First-principles data

4H-SiC [P63mc, no. 186], complex formed by a Ga dopant on a Si site and a vanadium dopant on a Si site, 4H polytype, charge -1, spin 1/2, on the hexagonal site of Si and the quasi-cubic site of Si, about Cs symmetry, nucleus: V with 4 C at 1.92 to 1.98 Å, part of the defect and with the most spin; PBEsol on HSE06 geometries (remark: transition-metal guests' couplings missed their lab check; the orbital term is left out, and may be large); isotropic hyperfine constant a_iso of vanadium-51: -59.2 MHz; b(⁵¹V) (A_∥ = a + 2b): -81.2 MHz
zinc-blende SiGe [F-43m], interstitial vanadium (V, which isn't a vacancy), an ordered alloy, charge 0, spin 1/2, about C3v symmetry, nucleus: V with 4 Si at 2.42 to 2.53 Å and 6 Ge at 2.78 to 2.85 Å, part of the defect and with the most spin; r²SCAN on HSE06 geometries (remark: transition-metal guests' couplings missed their lab check; the ground state is unsure; the orbital term is left out, and may be large); isotropic hyperfine constant a_iso of vanadium-51: -23.2 MHz; b(⁵¹V) (A_∥ = a + 2b): 23.6 MHz
corundum (Al2O3), vanadium dopant on an Al site, charge +1, spin 1/2, about C1 symmetry, nucleus: V with 6 O at 1.80 to 2.00 Å, part of the defect and with the most spin; PBEsol on HSE06 geometries (remark: transition-metal guests' couplings missed their lab check; the orbital term is left out, and may be large); isotropic hyperfine constant a_iso of vanadium-51: -113 MHz; b(⁵¹V) (A_∥ = a + 2b): -103 MHz
ZB GaAs, vanadium dopant on a Ga site, charge 0, spin 1, about Td symmetry, nucleus: V with 4 As at 2.47 Å, part of the defect and with the most spin; PBEsol on HSE06 geometries (remark: transition-metal guests' couplings missed their lab check; the orbital term is left out, and may be large); isotropic hyperfine constant a_iso of vanadium-51: -49.1 MHz; b(⁵¹V) (A_∥ = a + 2b): 0.00 MHz
monoclinic ZrO2, vanadium dopant on a Zr site, charge -1, spin 1, about C1 symmetry, nucleus: V with 7 O at 2.02 to 2.33 Å, part of the defect and with the most spin; r²SCAN on HSE06 geometries (remark: transition-metal guests' couplings missed their lab check; the orbital term is left out, and may be large); isotropic hyperfine constant a_iso of vanadium-51: -112 MHz; b(⁵¹V) (A_∥ = a + 2b): 21.1 MHz